DFT results

Compound  Case  Theory  Remark  Result
amorphous indium gallium oxide with an atomic In:Ga ratio of 1:2  Ga atom (bonded to 5 O; 3.83 Å from the defect) at an O vacancy holding one H (charge -1; as H on metal; the missing O was bonded to 4 In; nearest metals In at 2.0 Å, In at 2.1 Å, In at 2.2 Å, In at 2.8 Å and Ga at 3.3 Å)  DFT (r2SCAN)  such values missed their lab check; a learned potential made the glass; metals trap two of the electrons, and in HSE06 such forms are almost never as stable as charge +1; the sign means little, as η is near 1  ⁷¹Ga quadrupole coupling C_Q (eQV_zz/h) -8.7 MHz; electric field gradient asymmetry parameter 0.95
amorphous InGaZnO4  Ga atom (with a share of the trapped electrons; neighbours O at 1.94, 1.94, 1.96 and 2.03 Å; nearest metal Ga at 2.49 Å; 2.66 Å from the defect) at an O vacancy holding one H (charge -1; as H on metal; the missing O was bonded to 2 Ga and 1 Zn; nearest metals Ga at 1.9 Å, Zn at 2.1 Å, Ga at 2.7 Å, Ga at 3.1 Å and Zn at 3.4 Å)  HSE06 on r2SCAN geometries  such values missed their lab check; a learned potential made the glass; it may ionize in a larger cell; metals trap two of the electrons, and in HSE06 such forms are almost never as stable as charge +1  ⁷¹Ga quadrupole coupling C_Q (eQV_zz/h) -17.3 MHz; electric field gradient asymmetry parameter 0.63
amorphous mixed oxide of indium, gallium and zinc in the atomic proportions 2:2:1  Ga atom (bonded to 5 O; to 4 O without the defect; 3.98 Å from the defect) at interstitial H (charge -1; as H on metal; nearest metals Zn at 1.6 Å, In at 2.0 Å, In at 3.3 Å, Ga at 3.4 Å and In at 3.6 Å)  DFT (r2SCAN)  such values missed their lab check; a learned potential made the glass; usually not the lowest form at this charge; includes a lasting rearrangement of the glass  ⁷¹Ga quadrupole coupling C_Q (eQV_zz/h) 8.2 MHz; electric field gradient asymmetry parameter 0.88
amorphous Ga2O3  Ga atom (bonded to 4 O; 3.77 Å from the defect) at an O vacancy (charge 0; the missing O was bonded to 3 Ga; nearest metals Ga at 1.5 Å, Ga at 1.6 Å, Ga at 2.2 Å, Ga at 3.4 Å and Ga at 3.5 Å)  LAK on r2SCAN geometries  such values missed their lab check; a learned potential made the glass  ⁷¹Ga quadrupole coupling C_Q (eQV_zz/h) 16.1 MHz
amorphous indium gallium oxide with an atomic In:Ga ratio of 1:5  Ga atom (with a share of the trapped electrons; neighbours O at 1.87, 1.95 and 2.02 Å; nearest metal Ga at 2.56 Å; 1.48 Å from the defect) at an O vacancy (charge 0; the missing O was bonded to 3 Ga; nearest metals Ga at 1.5 Å, Ga at 1.6 Å, Ga at 2.3 Å, In at 3.1 Å and Ga at 3.4 Å)  LAK on r2SCAN geometries  such values missed their lab check; a learned potential made the glass; the sign means little, as η is near 1  ⁷¹Ga quadrupole coupling C_Q (eQV_zz/h) 22.7 MHz; electric field gradient asymmetry parameter 0.88
amorphous gallium zinc oxide with an atomic Ga:Zn ratio of 5:1  Ga atom (bonded to 4 O; 3.20 Å from the defect) at an O vacancy (charge +2; the missing O was bonded to 3 Ga and 1 Zn; nearest metals Ga at 2.1 Å, Ga at 2.3 Å, Ga at 2.8 Å, Zn at 2.9 Å and Ga at 3.1 Å)  LAK on r2SCAN geometries  such values missed their lab check; a learned potential made the glass; includes a lasting rearrangement of the glass  ⁷¹Ga quadrupole coupling C_Q (eQV_zz/h) -11.4 MHz
amorphous indium gallium oxide with an atomic In:Ga ratio of 3:1  Ga atom (bonded to 4 O at 1.84 to 1.93 Å), quenched, defect-free, sample ID 3  HSE06 on r2SCAN geometries  such values missed their lab check; a learned potential made the glass  ⁷¹Ga quadrupole coupling C_Q (eQV_zz/h) -22.1 MHz
amorphous gallium zinc oxide with an atomic Ga:Zn ratio of 1:2  Ga atom (with a share of the trapped electrons; neighbours O at 1.86, 1.89 and 1.97 Å; nearest metal Zn at 2.35 Å; 3.22 Å from the defect) at an O vacancy holding one H (charge -1; as H on metal; the missing O was bonded to 2 Ga and 1 Zn; nearest metals Zn at 1.6 Å, Ga at 1.8 Å, Zn at 3.0 Å, Ga at 3.2 Å and Zn at 3.3 Å)  HSE06 on r2SCAN geometries  such values missed their lab check; a learned potential made the glass; metals trap two of the electrons, and in HSE06 such forms are almost never as stable as charge +1  ⁷¹Ga quadrupole coupling C_Q (eQV_zz/h) 26.3 MHz; electric field gradient asymmetry parameter 0.68
amorphous mixed oxide of indium, gallium and zinc in the atomic proportions 1:2:1  Ga atom (bonded to 4 O at 1.84 to 1.86 Å), quenched, defect-free, sample ID 3  LAK on r2SCAN geometries  such values missed their lab check; a learned potential made the glass  ⁷¹Ga quadrupole coupling C_Q (eQV_zz/h) 10.6 MHz
amorphous gallium zinc oxide with an atomic Ga:Zn ratio of 1:1  Ga atom (bonded to 4 O; 2.54 Å from the defect) at interstitial H (charge +1; as a hydroxyl; nearest metals Ga at 2.4 Å, Ga at 2.5 Å, Ga at 2.5 Å, Zn at 2.6 Å and Zn at 2.7 Å)  HSE06 on r2SCAN geometries  such values missed their lab check; a learned potential made the glass  ⁷¹Ga quadrupole coupling C_Q (eQV_zz/h) 13.6 MHz